DFT results

crystal  space group  system  theory  remark  result
freestanding (101)-oriented tetragonal HfO₂ (P42/nmc) thin film with a thickness of 2 cation layers  -  orientation given for a 3.6 × 3.6 × 5.2 Å bulk cell, each surface carrying 4 adsorbed H₂O per 45 Å²  r2SCAN+rVV10  this method missed its lab check; it may have no barrier to the lower form; only metastable  surface energy (mean of both faces, relative to the crystal and free H2O at 0 K) -0.32 J/m²; reaction energy per H₂O taken up by the bare film (negative if exothermic) -1.254 eV
dissociation of adsorbed CH₃O into adsorbed CH₃ and O on Rh(211)  -  -  RPBE//rev-vdW-DF2  -  activation barrier relative to the adsorbed reactant 1.50 eV
bare 2×1-reconstructed diamond(100), dimers symmetric, following oxygen adsorption to 23.7 × 10¹⁴ cm⁻²  -  removal of one surface atom as CO(g), surface area of 1.01 nm² per cell  RPBE//r2SCAN+rVV10  not checked against measurements; a rebuilt layer, which a real surface needn't reach; an upper bound; r2SCAN+rVV10's magnetism here may be an artefact  energy cost of removal at the easiest site found, with any ligands abstracted from the surface 1.57 eV
AlN  P63mc  ordered alloy with Y on 1 of 8 Al sites, wurtzite structure, neutral Al7YN8 cell of symmetry P3m1  PBEsol  -  average lattice parameter a referred to the host unit cell 3.204 angstrom; average lattice constant ⟨c⟩ in terms of the host cell 5.071 angstrom
Ti in place of one Si atom 4.5 Å below the Si-terminated hexagonal MoSi2(10-11) surface  -  -  rev-vdW-DF2  this method missed its lab check on pure metals  ΔE_sub (Ti from Ti(s), Si to Si(s)) 0.49 eV
methylated a-SiO₂ (SiOCH model) with 2.8 Si-CH₃ and 1.4 OH per nm²  -  reaction C-H* + RuO4 → C-(RuO4·H)* at a full inhibitor layer of bis(dimethylamino)dimethylsilane (bound by SiMe2(NMe2)2 + H* → SiC4H12N* + C2H7N; 0.7 per nm²), A = 1.45 nm² per cell  r2SCAN+rVV10  one patch of a glass that a learned potential made; the slab may have a lower form  transition-state Bader charge of the reacting C atom -0.84 e; transition-state Bader charge of the reacting H atom 0.42 e
GaN  -  diffusion of Ga-site Y via Ga vacancies, path: the lowest for long-range travel within one plane, charge -3  PBEsol  a rival form or path lies close; not checked against measurements  lowest eigenvalue of the saddle-point elastic dipole tensor relative to the orientation-averaged ground state (positive for lattice expansion) -4.1 eV; ΔP_2 (ΔP_1 ≤ ΔP_2 ≤ ΔP_3), principal values of the saddle-point elastic dipole minus the orientation-averaged ground-state dipole, positive = expansive 6.7 eV; highest principal value of the activation elastic dipole tensor (saddle point minus orientation-averaged ground state, positive for expansion) 11.1 eV
amorphous InGaZnO₄ cooled from the melt at 270 K/ps  -  O atom (bonded to 1 In and 3 Zn at 1.89 to 2.23 Å), pristine, quenched model 1  r2SCAN with semicore states  such values missed their lab check; a learned potential made the glass  electric quadrupole coupling constant C_Q of the O-17 nucleus 2.11 MHz